DFT results

Task: estimate the DFT (PBEsol) result for Zr3Si3N8 (P-6) (remark: doubtful).
Answer: crystal density 4.133 g cm⁻³

Q: What does PW91 give for TaCo6Ge6 (P6/mmm)?
A: The DOS within ~0.4 eV of E_F is 0.713 states/eV per atom.

Q: What does optB88-vdW give for Co3 Pb2 S2 (R-3m)?
A: The net spin moment is 0.1 Bohr magnetons per atom.

Task: estimate the DFT (PBEsol) result for Au1 Ni5 Zn6 (Pmmm).
Answer: min. optical phonon freq. at Γ (imag. as negative) 86.29 1/cm